Calculated properties

formula	method	remark	result
silyl-transfer reaction WOF4 + SiH2Cl2 → WO(SiHCl2)F3 + HF in the gas phase	PBE0-D3(BJ)//ωB97X-D3(BJ)	not checked against measurements	reaction enthalpy at 298 K 118.9 kJ/mol
gas-phase abstraction from SiH(CH3)3 by CF3 to form Si(CH3)3 and CHF3	CCSD(T)//ωB97X-D3(BJ)	-	reaction enthalpy at 298 K -51.4 kJ/mol
the gas-phase protolysis In(CH3O)2Cl + CH3OH → In(CH3O)3 + HCl	PW6B95-D3(BJ)//ωB97X-D3(BJ)	-	reaction enthalpy at 298 K 95.9 kJ/mol
reaction of W(CH3)5(OH) with H2O to form W(CH3)4(OH)2 and CH4 in the gas phase	ωB97M-V//ωB97X-D3(BJ)	this method missed its lab check on transition metals' reaction enthalpies	reaction enthalpy at 298 K -125.6 kJ/mol; Gibbs energy of reaction at 100 °C and 1 bar -120.0 kJ/mol; Gibbs energy of reaction at 200 °C and 1 bar -118.4 kJ/mol; Gibbs energy of reaction at 300 °C and 1 bar -116.7 kJ/mol; Gibbs energy of reaction at 400 °C and 1 bar -115.0 kJ/mol